crystal & symmetry & case & functional & remark & result \\
\hline
AgCd$_{2}$InSe$_{4}$ & Pmn2$_{1}$, No. 31 & - & r²SCAN+rVV10 & - & enthalpy of formation -0.61 eV atom⁻¹ \\
Sc2MoO6 & P42/mnm & - & r²SCANh & - & calculated E$_{g}$ 2.93 eV \\
Ba$_{5}$In$_{4}$Te$_{4}$S$_{7}$(010) surface & Imm2, No. 44 & - & DFT (r2SCAN) & - & surface energy σ 0.20 J/m^2 \\
NaIn2Ga & P4/mmm & (221) surface & DFT-PBEsol & - & work function Φ 3.36 eV \\
Sr$_{2}$Mn$_{2}$Sb$_{2}$O & P6$_{3}$/mmc, No. 194 & - & r²SCAN+rVV10 & without LO-TO splitting & top zone-centre optical mode 646 cm^-1 \\
Gd$_{2}$HgO$_{4}$ & P-3m1, No. 164 & temperature: 300 & Boltzmann equation in r²SCAN & - & mean relative phonon linewidth at 300 K (BTE, r2SCAN) 2.14 %; Wigner coherence term as a fraction of the total lattice thermal conductivity at 300 K (r2SCAN, Boltzmann transport) 1.83 % \\
ScInSe$_{2}$ & R-3m, No. 166 & - & hybrid DFT (HSE06) & - & calculated E$_{g}$ 0.54 eV \\
RuSi$_{2}$ & Cmce, No. 64 & - & DFT (r2SCAN) & - & lattice contribution to the thermal conductivity along a at 300 K (Boltzmann transport, r2SCAN functional) 21.37 W/(m K); lattice thermal conductivity along the b axis at 300 K (BTE, r2SCAN) 19.62 W/(m K); c-axis lattice thermal conductivity at 300 K from the Boltzmann transport equation with r2SCAN 18.77 W/(m K); cutoff MFP giving half of the total lattice thermal conductivity at 300 K by the BTE with the r2SCAN meta-GGA 65.1 nm; isotope-pure κ$_{ph}$ at T = 300 K, averaged over directions (BTE, r2SCAN) 21.01 W/(m K); τ$_{4ph}$⁻¹/τ$_{tot}$⁻¹ for heat-carrying modes (r2SCAN-BTE, T = 300 K) 2.0 % \\